DFT results

nickel zinc germanide Ni3Zn3Ge4 [Im-3m, cubic], (111) surface plane, no spin; r2SCAN; work function φ 4.55 eV
Ca-Hg-Zn compound Ca2Hg9Zn8 [R-3m, rhombohedral], (20-25) surface plane; r2SCAN; work function φ 3.86 eV
(105)-oriented Nd3GeS2 surface [Immm, orthorhombic]; r2SCAN; work function φ 2.80 eV
calcium beryllium germanide CaBe2Ge2 [P4/nmm, tetragonal], (101) surface plane; r2SCAN; work function φ 3.08 eV
Ta8MoGa2Ge [Cccm], (010) surface; r2SCAN; work function φ 4.43 eV
scandium hafnium beryllium germanide ScHf3Be4Ge4 [P-3m1, trigonal], (01-14) surface plane; PBEsol; work function φ 4.34 eV
KAu5Ga8 [P-3m1], (01-12) surface; r2SCAN; work function φ 4.00 eV
Yb-Co-Al compound YbCo2Al9 [P6/mmm, hexagonal], (10-10) surface plane, no spin; r2SCAN; work function φ 3.90 eV
Mg4Hg2CdGa [I4/mcm], (101) surface; r2SCAN; work function φ 3.94 eV
cesium copper scandium telluride CsCuScTe3 [Cmcm, orthorhombic], (010) surface plane; r2SCAN+rVV10; work function φ 2.24 eV
(211)-oriented L12 PdCu3 surface; PBEsol; work function φ 4.74 eV
barium hafnium niobium oxide Ba2HfNbO6 [Fm-3m, cubic], (210) surface plane; PBEsol; work function φ 1.81 eV
barium tantalum oxide BaTaO3 [Pm-3m, cubic], (111) surface plane; r2SCAN; work function φ 2.44 eV
Pd-Pb compound PdPb [P6_3/mmc, hexagonal], (10-10) surface plane; r2SCAN; work function φ 3.99 eV
Zr-Ti-Re compound Zr6Ti2Re [R-3, rhombohedral], (2-1-13) surface plane; r2SCAN; work function φ 3.91 eV
Sr-La compound Sr2La [P4/nmm, tetragonal], (102) surface plane; r2SCAN; work function φ 2.77 eV
(115)-oriented Mg6GeSb surface [P4/nmm, tetragonal]; r2SCAN; work function φ 3.62 eV
(001)-oriented YRe2SiC surface [Cmcm, orthorhombic]; r2SCAN; work function φ 3.51 eV
(001)-oriented Pd2P3S surface [P2_1, monoclinic]; r2SCAN+rVV10; work function φ 5.31 eV
NiGe [P6/mmm], (10-10) surface, no spin; r2SCAN; work function φ 4.73 eV
lanthanum nickel nitride La2NiN2 [I4/mmm, tetragonal], (211) surface plane, no spin; r2SCAN; work function φ 2.16 eV
Sr2ZnF2 [I4/mmm], (103) surface; r2SCAN; work function φ 2.56 eV
niobium sulfide Nb3S2 [I4/mmm, tetragonal], (001) surface plane; r2SCAN+rVV10; work function φ 4.16 eV
thorium platinum silicide ThPtSi3 [I4mm, tetragonal], (100) surface plane; r2SCAN; work function φ 3.94 eV